Computed values

amorphous InGaZnO4 (cooled at 3 K/ps), O atom (bonded to 2 Ga and 1 Zn; 3.79 Å from the defect) at an O vacancy holding one H (charge -1; as H on metal; the missing O was bonded to 3 In; nearest metals In at 1.9 Å, In at 1.9 Å, In at 2.0 Å, Zn at 2.9 Å and Ga at 3.5 Å) by LAK on r²SCAN geometries (remark: such values missed their lab check; a learned potential made the glass; metals trap two of the electrons, and in HSE06 such forms are almost never as stable as charge +1; includes a lasting rearrangement of the glass) → C_Q(¹⁷O) 2.95 MHz
MoHCp adsorbed on Si-terminated Mo3Si(110) by RPBE//rev-vdW-DF2 (remark: the same calculation in rev-vdW-DF2 missed its lab check) → formation energy, ΔE_form, using solid Mo, CH4 gas and H2 gas as references 5.38 eV
La2Rh2In [P4/mbm, No. 127], r2SCAN-optimized geometry by HSE06 → Sharvin conductance per unit area through the (001) plane 0.416 ×10¹⁵ S/m², Sharvin conductance per unit area through the (100) plane 0.267 ×10¹⁵ S/m², Sharvin conductance per unit area through the (110) plane 0.261 ×10¹⁵ S/m², Sharvin conductance per unit area through the (101) plane 0.397 ×10¹⁵ S/m², Sharvin conductance per unit area through the (111) plane 0.382 ×10¹⁵ S/m²
diamond cubic Si [Fd-3m], interstitial Sc, charge 0, spin 3/2, about Td symmetry, nucleus: Si with 4 Si at 2.35 to 2.36 Å, 5.96 Å from the atom with the most spin, mean of 12 alike by r²SCAN on HSE06 geometries (remark: the ground state is unsure; sensitive to the k-mesh; the isotropic part lacks core polarization) → isotropic part of the ²⁹Si hyperfine tensor -5.78 MHz, anisotropic part b of the silicon-29 hyperfine interaction (where A∥ = a + 2b) -0.21 MHz
HfO2 in the polar orthorhombic Pca2_1 structure with Y replacing 12.5% and Ce replacing 6.25% of the cations, charge-balanced by vacancies on 3.12% of the O sites, cell and ions relaxed to zero stress, single Hf26Y4Ce2O62 SQS cell by HSE06 (remark: not checked against measurements; the polar phase is strongly distorted) → orientationally averaged ε_∞ 4.38
gaseous Ga(OH), name: hydroxogallium by ωB97X-D3(BJ) → ZPE 0.311 eV
gas-phase reaction PMe2(CF3) → PMe2 + CF3 by CCSD(T)//PBE0-D3(BJ) → bond-breaking enthalpy at 298 K 317.8 kJ/mol
amorphous form of In2O3, In atom (bonded to 5 O; 2.17 Å from the defect) at an O vacancy (charge +2; the missing O was bonded to 4 In; nearest metals In at 2.1 Å, In at 2.2 Å, In at 2.3 Å, In at 2.7 Å and In at 3.5 Å) by r²SCAN (remark: such values missed their lab check, which had only other elements; a learned potential made the glass; the structure isn't a minimum in HSE06; includes a lasting rearrangement of the glass) → ¹¹⁵In quadrupolar coupling constant C_Q -152 MHz, asymmetry parameter of the nuclear quadrupole interaction 0.49
reaction AlH2* + CuI* → AlH2I* + Cu* on Cu(111) by harmonic transition-state theory on optB88-vdW//rev-vdW-DF2 (remark: the same calculation in rev-vdW-DF2 missed its lab check on barriers; close to its periodic image, so may depend on the cell's size; a lower minimum lies just before the saddle) → base-10 logarithm of the per-site forward rate constant in s⁻¹ at 200 °C and unit coverages 12.8, base-10 logarithm of the per-site forward rate constant in s⁻¹ at 300 °C and unit coverages 12.7, base-10 logarithm of the per-site forward rate constant in s⁻¹ at 400 °C and unit coverages 12.6
amorphous oxide with a metal composition of In:Ga:Zn = 3:1:1, O atom (bonded to 2 In, 1 Ga and 1 Zn at 1.87 to 2.37 Å), pristine structure from quench run 3 by r²SCAN (remark: such values missed their lab check; a learned potential made the glass) → C_Q(¹⁷O) 3.93 MHz, asymmetry parameter of the nuclear quadrupole interaction 0.23
Cu native-oxide surrogate, Cu2O(100) with 5.6 bridging OH per square nanometer, reaction O-H* + MoCl5 → O-MoCl4* + HCl, A = 1.43 nm² per cell by rev-vdW-DF2//r²SCAN+rVV10 (remark: not checked against measurements) → reaction energy to the adsorbed products, relative to the separated reactants -2.02 eV, overall reaction energy, separated reactants to separated products -1.66 eV, desorption energy E_des of the gas-phase product 0.36 eV
the reaction CHCH2OH* → CCH2OH* + H* on Co(0001) by RPBE//rev-vdW-DF2 (remark: not checked against measurements) → ΔE_rxn (species adsorbed separately) -0.47 eV
gas-phase reaction SiClI3 → SiClI2 + I by CCSD(T)//PBE0-D3(BJ) → reaction enthalpy at 298 K 279.5 kJ/mol
α-cristobalite SiO2(101) surface with a coverage of 4.9 F/nm², etch step (*O)2SiF2 + HF(g) + HF(g) → (*O)SiF3 + *OH + HF(g) (HF breaking the Si-O back bond, with a second HF as the proton's relay; once the site has reacted with 1 HF), simulation cell of 1.63 nm² by HSE06-D3(BJ)//r²SCAN+rVV10 (remark: not checked against measurements) → co-adsorption energy of the two reactant molecules (negative if bound) -0.56 eV, overall reaction energy (isolated reactants to isolated products) -0.13 eV, ΔE_rxn (separated reactants → separated products, best site found) -0.40 eV, ΔE_rxn from isolated reactants to adsorbed products (before desorption) -0.35 eV
α-SnO [P4/nmm], vacancy of Sn next to interstitial H, charge -1, atom: O with 1 H at 0.97 Å and 3 Sn at 2.29 to 2.34 Å, 1.0 Å from the defect by PBEsol ΔSCF on r²SCAN geometries (remark: such values missed their lab check) → O 1s core-level shift relative to the perfect crystal 1.20 eV
an isolated pair of neutral Sr and Y atoms, lowest electronic state found, spin-unrestricted by scalar-relativistic r²SCAN → twice the total spin projection (2S_z) at 0.7 Å 3, twice the total spin projection (2S_z) at 0.8 Å 3, twice the total spin projection (2S_z) at 0.9 Å 3, twice the total spin projection (2S_z) at 1 Å 3, twice the total spin projection (2S_z) at 1.1 Å 1, twice the total spin projection (2S_z) at 1.2 Å 1
InP (F-43m) with Si on 1.56% of the In sites (3.1×10²⁰ cm⁻³), periodic array of neutral dopants, at the undoped r2SCAN+rVV10 lattice, no spin-orbit coupling by LAK on r²SCAN geometries (remark: not checked against measurements; the sampled k-points may miss some valleys) → Fermi level referenced to the CBM in the charged, jellium-compensated undoped cell with as many conduction electrons 0.728 eV
the gas-phase reaction MoCl5 + SiH4 → MoHCl4 + SiH3Cl by PBE0-D3(BJ) (remark: not checked against measurements) → reaction enthalpy at 298 K -22.5 kJ/mol, reaction entropy at a temperature of 298 K and a pressure of 1 bar 34 J/(mol K)
bcc Mo(110) / FeB-type HfSi(010) junction, from bottom to top, interface supercell of 10:2 surface cells, strain no more than 2.8%, close-packed rows 4° off those of the crystal before by PBEsol + Landauer transport (remark: the same calculation in r2SCAN missed its lab check on sharp joins of pure metals; an idealized interface; may not be converged; a lower structure may exist) → AR 5.84 fΩ m², ⟨R⟩ for electrons impinging from the bottom Mo lead 89.6 %, mean backscattering probability for electrons from the upper HfSi 53.3 %, G/A (Landauer) 0.1225 ×10¹⁵ S/m²
a-Si3N4 with 4.3 NH2/nm² and 4.3 NH/nm², MoO2Cl2 adsorbed on a full inhibitor layer of methanesulfonic acid (bound by MeSO3H + NH2* → CH3SO3* + NH3; 3.4 per nm²), less one molecule per cell,, 1.16 nm² supercell, gas pressure 10 Pa by transition-state theory on optB88-vdW//r²SCAN+rVV10 (remark: not checked against measurements; one patch of a glass that a learned potential made; the slab has a lower form; with estimated vibrations) → log10 of the equilibrium fractional coverage by the intact molecule at 400 °C, ignoring reactions -5.5
3C-silicon carbide, substitutional lead on the carbon site by HSE06 → 0–0 transition energy for electron capture starting from charge state +1 1.13 eV, reorganisation energy λ for electron capture by a centre of charge +1 0.38 eV, average phonon energy ⟨ħω⟩ for electron trapping at a defect of charge +1 78 meV, S (Huang–Rhys, lower bound) for e⁻ capture at q = +1 4.8, classical electron capture barrier for charge state +1 0.37 eV, PL peak position for radiative electron capture by the +1 charge state 0.75 eV
gas-phase ion-pair formation e⁻ + i-Si4H10 → Si(SiH3)3⁺ + H⁻ + e⁻ by CCSD(T)//ωB97X-D3(BJ) (remark: not checked against measurements) → minimum energy thermochemically required for the reaction at 0 K 10.11 eV
aqueous protolytic equilibrium [RuO(H2O)5]²⁺ ⇄ [Ru(OH)3(H2O)3]⁺ + H⁺ by LC-ωPBE-D3(BJ)/SMD//B3LYP-D4 with no outer waters and a literature proton hydration energy (remark: the same calculation in ωB97M-V/SMD missed its lab check; the method's mean absolute error on like measurements is 4.1 log units) → −log₁₀ K_a (T = 25 °C) -1.9
Cl at the Σ5 (210)[001] symmetric tilt grain boundary in fcc Ir, substituting for Ir, 1.21 solute atoms per nm² by PBEsol with spin–orbit coupling + Landauer transport (remark: the same calculation in r2SCAN missed its lab check on pure metals' clean boundaries; may not be converged) → solute-induced increase in specific grain boundary resistance 0.045 fΩ m², AR 0.543 fΩ m², mean probability of electron backscattering at the interface 51.5 %, G/A (Landauer) 0.9486 ×10¹⁵ S/m²
BaTl4 [C2/m, No. 12], relaxed using the r2SCAN functional, b the shortest axis and a the longest by HSE06 + Boltzmann transport with a constant relaxation time (remark: the same calculation in r2SCAN missed its lab check on Hall coefficients for a constant mean free path) → directionally averaged low-field Hall coefficient R_0 at T = 295 K 3.45 ×10⁻¹⁰ m³/C
TiN(111) slab capped by a complete O plane in place of the next N plane, with one O–H bond per three capping O atoms, S atom (in CH3O3S, which has no bond to the surface; bonded to 3 O and C; accepting an H bond from O) of reacted MeSO3H (split into CH3O3S (with no bond to the surface) and H (on O)), areal coverage of 1.08 per square nanometer by PBEsol ΔSCF on r²SCAN+rVV10 geometries (remark: not checked against measurements; an idealized termination; other products may be lower; the hole is probably overscreened in this small cell) → core-level S 2p3/2 binding-energy shift (relative to S bonded to 3 O and C in gaseous MeSO3H, after adding the adsorbate-free surface's work function) -2.82 eV
an NbOI2-type monolayer of NbOBr2, at -4% biaxial strain, relaxed from a polar start by r²SCAN+rVV10 (remark: not checked against measurements; it has no polar well) → energy of the valence band top at S measured from the vacuum level above -6.036 eV, Γ-valley conduction band edge E_c relative to the vacuum level on the upper side -4.902 eV
Si44N62H26 model of a-SiN:H with 20% hydrogen content, reaction Si-N + NH3 → Si-NH2 + H-N of one molecule with one Si-N bond, attack on Si bonded to 4 N, cleaving one typical 1.72 Å bond to N that links 3 Si, at 123° and 147° to that bond by r²SCAN+rVV10 (remark: the glass is a bond-switching model; the attacked bond doesn't fully break) → calculated supercell bandgap at the Γ point in the transition state 3.90 eV, calculated Γ-point band gap of the product supercell 3.83 eV
uncovered (0001) face of ruthenium, surface Ru atom (bonded to H and 9 Ru; level with the adsorbate-free surface's top heavy atom; one of 3 alike) beside reacted HCl (split into Cl (on Ru) and H (on Ru)), areal coverage of 0.99 per square nanometer by r²SCAN+rVV10 (remark: other products may be lower) → Ru–H bond length 1.90 Å, lower end of the Ru–Ru bond-length range 2.57 Å, upper end of the Ru–Ru bond-length range 2.74 Å
bare GaN(10-10), surface Ga atom (bonded to 3 N, and to C of the adsorbate; 0.2 Å above the adsorbate-free surface's top heavy atom) beside reacted InMe3 (split into CH3In (on Ga and N), CH3 (on N) and CH3 (on Ga)), coverage 1.01 per nm² by HSE06 ΔSCF on r²SCAN+rVV10 geometries (remark: its lab check passed, but had no case like this; its calibration, in a metal, may not carry over; other products may be lower) → binding energy E_b of the gallium 2p3/2 level with respect to the vacuum level of the surface without adsorbates (calibrated to one measured line) 1120.96 eV
gas-phase dissociative electron attachment e⁻ + TeH(SMe) → TeH⁻ + SMe by ωB97M-V//ωB97X-D3(BJ) (remark: not checked against measurements) → minimum energy thermochemically required for the reaction at 0 K 0.04 eV
disordered RuO2/Ru(0001) with 3.8 OH nm⁻², a stand-in for ruthenium's native oxide, reaction Ru(tmm)(CO)3 → C7H5O3Ru* + H* (by C-H scission; Ru(tmm)(CO)3 = tricarbonyl(trimethylenemethane)ruthenium), 1.57 nm² supercell, gas pressure 10 Pa by transition-state theory on rev-vdW-DF2//r²SCAN+rVV10 (remark: this method missed its lab check on sticking probabilities; a by-product's leaving isn't counted; includes a change of the surface's moments; its electronic state is in doubt; one patch of a glass that a learned potential made; the adsorbed molecule has a nearly broken bond; the product can fall back, so it assumes a further step that takes 1 s; with estimated vibrations) → log10 of the site-normalised net rate (s⁻¹) at 150 °C, parallel reactions not considered -16.5, log10 of the site-normalised net rate (s⁻¹) at 250 °C, parallel reactions not considered -16.1, log10 of the site-normalised net rate (s⁻¹) at 350 °C, parallel reactions not considered -15.7, log10 of the site-normalised net rate (s⁻¹) at 450 °C, parallel reactions not considered -15.5